Within HSE06+D3(BJ), BiHf4Ni4Sb3 (Amm2, #38) is found to have an average DOS within approximately ±0.4 eV of the Fermi level of 0.452 states/eV per atom.
Within WC, Ca2Cu9Sr (R-3m, #166) (remark: doubtful: the average over energy may be far from the value at the Fermi level itself, and can even change the other way) is found to have an average DOS within approximately ±0.4 eV of the Fermi level of 0.446 states/eV per atom.
Within WC, ordered ScAl3As0.5P1.5 (Amm2, #38) is found to have an average DOS within approximately ±0.4 eV of the Fermi level of 0.320 states/eV per atom.
OPu (R-3m, #166) was studied in DFT (PBEsol) (remark: doubtful), where its average DOS within approximately ±0.4 eV of the Fermi level equals 1.660 states/eV per atom.
Co9MoTa2 (R3m, #160) was studied in DFT (PBEsol), where its average DOS within approximately ±0.4 eV of the Fermi level equals 0.983 states/eV per atom.
CrAgNi2 (F222) was studied in SOGGA11, where its average DOS within approximately ±0.4 eV of the Fermi level equals 1.069 states/eV per atom and its maximum site-projected spin moment equals 2.524 μB.
As6LaY5 (C2/m, #12) ((010) in-plane biaxial strain of +2%) was studied in BEEF-vdW, where its average DOS within approximately ±0.4 eV of the Fermi level equals 0.117 states/eV per atom.
Within DFT-LDA, vanadium diselenide (VSe2) (P-3m1, #164) (spin polarisation off) is found to have an average DOS within approximately ±0.4 eV of the Fermi level of 0.651 states/eV per atom and an energy relative to the solution obtained from ferromagnetic initial spins of 0.00 meV per V atom.